VHfO$_{4}$ (P2$_{1}$/c) by PBEsol => density of states within about 0.4 eV of the Fermi level 0.359 states/eV per atom, spin polarisation near the Fermi level 99.43 %, largest spin moment on one atom 0.857 μB
PdLa$_{2}$Si$_{3}$ (P6/mmm), substitutional Pb impurity at the Si site, site fraction 1/12 by optB88-vdW => density of states within about 0.4 eV of the Fermi level 0.434 states/eV per atom
Nb3AuN (R-3m), Al substituting for Au, 1 in 7 by HSE06 => density of states within about 0.4 eV of the Fermi level 0.586 states/eV per atom
GaIn$_{6}$Te$_{4}$Se$_{3}$ (Cm), neutral Se-on-Te antisite defect (site 2 of 4), 42-site supercell by PBEsol => density of states within about 0.4 eV of the Fermi level 0.427 states/eV per atom
SnHgCu$_{2}$S$_{2}$Te$_{2}$ (Fmm2), substitutional Na impurity at the Hg site, site fraction 1/4 by BEEF-vdW => density of states within about 0.4 eV of the Fermi level 0.346 states/eV per atom
Ag$_{2}$LaSrGe$_{2}$ (P$\bar{3}$m1), neutral missing Ag atom, 24-site supercell by PBEsol => density of states within about 0.4 eV of the Fermi level 0.661 states/eV per atom
GaMg$_{2}$ (P$\bar{6}$2m), substitutional Cd impurity at the Mg site (next to 6 Ga and 6 Mg), site fraction 1/24 by WC => density of states within about 0.4 eV of the Fermi level 0.395 states/eV per atom
ZrNbSe2Te2 (P2/m) by r²SCAN+D3(BJ)+SOC => density of states within about 0.4 eV of the Fermi level 0.518 states/eV per atom